DFT results

| Formula | Symmetry | System | Method | Remark | Result |
|---|---|---|---|---|---|
| dissociative (e,2e) reaction of gas-phase RuOF₂ leading to neutral RuF₂ and the O⁺ ion | - | - | B2GP-PLYP-D3(BJ)//ωB97X-D3(BJ) | not checked against measurements | thermochemical threshold at 0 K 18.09 eV |
| 8-formula-unit cell of α-PbO₂-phase TiO₂ containing 1 Ba and 2 Ta in place of Ti atoms | - | lowest in energy of the arrangements tried, cell shape and volume relaxed, space group P1 | r²SCAN+rVV10 | not checked against measurements; the α-PbO2-type cell is partly reconstructed; the α-PbO2-type cell's phonons weren't tested | length of the shortest cell axis 5.036 Å; second-largest lattice parameter 5.280 Å; maximum cell edge length, max(a, b, c) 5.602 Å; volume per f.u. 36.64 Å^3; maximum displacement from an ideal lattice site 0.97 Å |
| the gas-phase dissociation GeMe3Cl → GeMe3 + Cl | - | - | PBE0-D3(BJ)//ωB97X-D3(BJ) | not checked against measurements | energy required to break the bond at T = 0 K 4.45 eV |
| amorphous SiO₂ surface with 4.1 fluorine atoms per square nanometer | - | etch step (*O)SiF3 + HF(g) → *OH + SiF4(g) (HF breaking the last Si-O back bond; once the site has reacted with 1 HF), initial d(Si-F) = 1.56, 1.57, 1.57 Å and d(Si-O) = 1.61 Å at the reacting Si, 1.61 Å bond broken, cell area 1.45 nm² | HSE06-D3(BJ)//r²SCAN+rVV10 | one edge is a state of the slab's back; one patch of a glass that a learned potential made; one site of one small amorphous model; the surface is metastable, as it has a lower form | calculated thin-slab bandgap (before the etch step, surface states included) 7.62 eV; slab HOMO energy vs. vacuum before the reaction step -9.85 eV; lowest unoccupied level of the slab relative to the vacuum level before reaction -2.23 eV; calculated thin-slab band gap including surface states at the transition state 7.61 eV; calculated Eg (thin slab with surface states, after the step, any gaseous product desorbed) 7.56 eV; highest occupied energy level of the slab relative to vacuum after the reaction step and removal of any gaseous product -9.89 eV |
| a single Mo adatom on one layer of pseudomorphic Pd on Ru(0001) | - | - | transition-state theory on RPBE with r²SCAN+rVV10's prefactor | not checked against measurements; functionals disagree on its spin; the added element's arrangement is assumed; only a scale, as the barrier is under 3 kT | adatom hop rate per path along the easy diffusion direction at 25 °C 7.3e+10 s⁻¹; adatom hop rate per path along the easy diffusion direction at 100 °C 1.3e+11 s⁻¹; adatom hop rate per path along the easy diffusion direction at 250 °C 2.5e+11 s⁻¹; adatom hop rate per path along the easy diffusion direction at 400 °C 3.6e+11 s⁻¹ |
| Ru–La pair (neutral atoms, isolated) | - | lowest-energy electronic solution found, head-on encounter, energy as ECM | scalar-relativistic LDA | not checked against measurements | r_min(E = 1 eV) 1.624 Å; r_min(E = 3 eV) 1.592 Å; r_min(E = 10 eV) 1.513 Å; r_min(E = 30 eV) 1.378 Å; r_min(E = 100 eV) 1.173 Å; r_min(E = 300 eV) 0.960 Å |
| LaPtAl | Pnma | r2SCAN structure, axes b < a < c | PBEsol + Boltzmann transport with a constant relaxation time | the same calculation in r2SCAN missed its lab check on Hall coefficients for a constant mean free path; the mean Hall coefficient's sign depends on the scattering that is assumed | ordinary Hall coefficient R0 at 295 K in a weak field parallel to a (negative for electron-like carriers) 10.0 ×10⁻¹⁰ m³/C; ordinary Hall coefficient R0 at 295 K in a weak field parallel to b (negative for electron-like carriers) -7.12 ×10⁻¹⁰ m³/C; low-field ordinary Hall coefficient RH at 295 K for B ∥ c 6.27 ×10⁻¹⁰ m³/C; direction-averaged ordinary low-field Hall coefficient RH at 295 K (negative for electrons) 3.05 ×10⁻¹⁰ m³/C |
| a Si dangling bond (backed by two Si and one O) with added H near the interface of La-doped HfO2/SiO2 on Si(001) | - | 0.5 Å into the Si from interface 1, the upper (001) face of Si against SiO2 | r2SCAN | one site in one model; a lower structure may be missing; the same calculation in HSE06 missed its lab check | binding energy Eb referenced to an isolated H atom, positive for a bound state, with the defect charge unchanged at 0 3.66 eV; Eb vs. free H atom (EF = EV of Si, positive if bound) 3.66 eV; binding energy Eb with respect to a free H atom (EF at Si mid-gap, Eb > 0 if bound) 3.66 eV; Eb vs. free H atom (EF = EC of Si, positive if bound) 3.66 eV |